Task: estimate the PBEsol result for TbRh2B2C (space group I4/mmm).
Answer: unit cell dimension a 3.754 Å, c-axis lattice parameter 10.23 Å, theoretical density 9.176 g/cm^3, average nearest-neighbor distance ⟨dNN⟩ 1.909 Å and minimum interatomic distance 1.495 Å

Q: What does rVV10 give for a vanadium substitutional on W (site 2 of 3) in W3ReS2Se6 (space group Pm) (1-in-6 replacement)?
A: The density of electronic states g(E) within roughly 0.4 eV on either side of the Fermi level is 0.308 states/eV per atom.

Q: What does MS1 give for Sc4GaC2Sb (space group P-6m2)?
A: The density of electronic states g(E) within roughly 0.4 eV on either side of the Fermi level is 0.302 states/eV per atom.

Task: estimate the GW (G0W0@HSE06) result for Mg2PbSiP4 (space group I-4).
Answer: calculated E_gap 1.87 eV